DFT results

With r²SCAN + spin-orbit coupling, we obtain for holes in ScNbCo2Bi2 (Pmn21) (remark: The undoped crystal's own electrons and holes change the coefficient by 10 μV/K or more up to 10¹⁹ per cm³ at 900 K, and the second set's often at heavier doping and lower temperature too. Those values hang on the gap, and on giving electrons and holes the same relaxation time. HSE06 gives these bands a gap of 1.01 eV) a S (900 K, doping 1e+18 cm⁻³) of 49 uV/K, a S (900 K, doping 1e+19 cm⁻³) of 444 uV/K, a S (900 K, doping 1e+20 cm⁻³) of 347 uV/K and a S (900 K, doping 1e+21 cm⁻³) of 185 uV/K.

Calculations on Ca2(BO3)Cl (P21/c, No. 14) with r2SCAN yield a per-axis rms displacement of Ca atoms from equilibrium at 298 K of 0.087 angstrom, a per-axis rms displacement of B atoms from equilibrium at 298 K of 0.083 angstrom, a per-axis rms displacement of O atoms from equilibrium at 298 K of 0.094 angstrom and a per-axis rms displacement of Cl atoms from equilibrium at 298 K of 0.110 angstrom.

Calculations on cubic Mn3B7O13I boracite with HSE06 yield a high-frequency dielectric constant of 3.43, a RI of 1.85, a birefringence of 0.000, a sub-gap reflectivity R of 0.089 and an electronic polarizability of 25.0 Å³ per formula unit.

With r2SCAN, we obtain for PrRh2Ge2 (I4/mmm, No. 139) (remark: without LO-TO splitting) a highest optical phonon frequency at Γ of 251 cm-1.

Calculations on Hg1201 (P4/mmm, No. 123) with r2SCAN yield a formation energy from the elements of -1.83 eV/atom.

Calculations on electrons in KAl(CO3)(OH)2 (Cmcm) with r²SCAN + spin-orbit coupling yield a S (600 K, doping 1e+18 cm⁻³) of -535 uV/K, a S (600 K, doping 1e+19 cm⁻³) of -339 uV/K, a S (600 K, doping 1e+20 cm⁻³) of -166 uV/K and a S (600 K, doping 1e+21 cm⁻³) of -76 uV/K.

Calculations on Zr5CuBi3 (P63/mcm, No. 193) with r2SCAN yield a plasma energy ħω_p of 2.8 eV, a v_F,rms of 0.38 ×10⁶ m/s, a sum of the spin-up and spin-down DOS at the Fermi energy of 0.46 per eV per atom, a λ of 0.32, a transport e-ph coupling strength (λ_tr) of 0.37 and an energy below which phonons contribute 50% of the transport coupling constant λ_tr of 13 meV.

With r²SCAN+rVV10, we obtain for V2Te9 (C2/c, No. 15) a mean onsite force constant of the vanadium atoms of 162 N/m and a mean onsite force constant of the tellurium atoms of 93 N/m.

With r2SCAN, we obtain for LiSrAs (Pnma, No. 62) a per-axis rms displacement of Li atoms from equilibrium at 298 K of 0.137 angstrom, a per-axis rms displacement of Sr atoms from equilibrium at 298 K of 0.104 angstrom and a per-axis rms displacement of As atoms from equilibrium at 298 K of 0.094 angstrom.

Calculations on BaGd2PtO5 (P4/mbm, No. 127) with r2SCAN yield a F_vib including zero-point energy at 50 K of 50 meV atom⁻¹, a F_vib including zero-point energy at 100 K of 47 meV atom⁻¹, a F_vib including zero-point energy at 200 K of 32 meV atom⁻¹, a F_vib including zero-point energy at 298 K of 9 meV atom⁻¹, a F_vib including zero-point energy at 600 K of -102 meV atom⁻¹ and a F_vib including zero-point energy at 1000 K of -307 meV atom⁻¹.

With r²SCAN+U, we obtain for delafossite CuCoO2 (R-3m, No. 166) (evaluated at temperature T = 300 K) a grain-interior phonon thermal conductivity parallel to a at 100 nm grain size of 48 W/mK, a b-axis lattice thermal conductivity of a single 100 nm grain of 48 W/mK and a κ_L along c in a single 100 nm grain of 42 W/mK.

With r²SCAN+rVV10, we obtain for BaBAsS4 (Pnma) (at 300 K) a median phonon mean free path for heat conduction of 19 nm, a median v_g of heat-carrying phonons of 2.0 km s⁻¹ and a κ-weighted median phonon relaxation time of 8.8 ps.